Compound & Space group & System & Theory & Remark & Result & measured \\
\hline
Hg$_{2}$MgHfSe$_{4}$ & P$\bar{3}$m1, #164 & - & PBE & - & electronic density of states near the Fermi level (within about 0.2 eV) 0.474 states/eV per atom & - \\
Fe$_{2}$CoNiB$_{2}$ & Fmm2, #42 & +2.25% biaxial strain in the (001) plane, other dimensions held & RPBE & - & electronic density of states near the Fermi level (within about 0.2 eV) 0.933 states/eV per atom; spin polarization around the Fermi energy -38.05 %; maximum local spin moment 1.849 μ_B & - \\
La2AgZn & P4/mmm & - & SCAN & - & electronic density of states near the Fermi level (within about 0.2 eV) 0.887 states/eV per atom; mean magnitude of the group velocity on the Fermi surface 3.293 10⁵ m/s & - \\
delta′-dititanium nitride & - & -2.4% biaxial strain in the (001) plane, other dimensions held & WC & - & electronic density of states near the Fermi level (within about 0.2 eV) 0.385 states/eV per atom & - \\
TlGaBi$_{2}$ & P4/mmm, #123 & +1.6% uniaxial strain along [100] & PBEsol & - & electronic density of states near the Fermi level (within about 0.2 eV) 0.457 states/eV per atom; applied uniaxial stress (σ > 0 for tension) -0.172 GPa & - \\
GeBiInTe$_{4}$ & I$\bar{4}$m2, #119 & - & PBEsol & - & electronic density of states near the Fermi level (within about 0.2 eV) 0.383 states/eV per atom & - \\
hexagonal close-packed aluminium & - & at 4.5 GPa & AM05 & - & electronic density of states near the Fermi level (within about 0.2 eV) 0.407 states/eV per atom; mean magnitude of the group velocity on the Fermi surface 14.40 10⁵ m/s & - \\
D022 titanium trialuminide & - & - & r²SCAN & - & electronic density of states near the Fermi level (within about 0.2 eV) 0.407 states/eV per atom; polycrystalline shear modulus in the Voigt-Reuss-Hill approximation 96.92 GPa; modulus of elasticity (Hill average) 227.2 GPa; second-order elastic constant C$_{11}$ 209.5 GPa; second-order elastic constant C$_{12}$ 92.26 GPa; second-order elastic constant C$_{13}$ 49.96 GPa & shear modulus = 93 GPa (tI8, polycrystal, average of single-crystal constants), Young's modulus = 215.7 GPa (tI8, polycrystal, average of single-crystal constants), C11 = 217.7 GPa (tetragonal, single crystal), C12 = 57.7 GPa (tetragonal, single crystal), C13 = 45.5 GPa (tetragonal, single crystal) \\
MoSiC$_{2}$ & P3m1, #156 & +2% biaxial strain in the (10-10) plane & WC & doubtful: the average over energy may be far from the value at the Fermi level itself, and can even change the other way & electronic density of states near the Fermi level (within about 0.2 eV) 0.313 states/eV per atom & - \\
Zr$_{2}$Al & I4/mcm, #140 & -0.5% biaxial strain in the (001) plane & WC & - & electronic density of states near the Fermi level (within about 0.2 eV) 1.107 states/eV per atom & - \\
HfSTe & - & sheet & PBE & doubtful & electronic density of states near the Fermi level (within about 0.2 eV) 0.177 states/eV per atom & - \\
WRu$_{3}$ & Pm$\bar{3}$m, #221 & - & PBEsol & - & electronic density of states near the Fermi level (within about 0.2 eV) 0.866 states/eV per atom; mean magnitude of the group velocity on the Fermi surface 5.058 10⁵ m/s; polycrystalline shear modulus in the Voigt-Reuss-Hill approximation 188.3 GPa; modulus of elasticity (Hill average) 477.4 GPa; second-order elastic constant C$_{11}$ 508.6 GPa; second-order elastic constant C$_{12}$ 259.8 GPa & - \\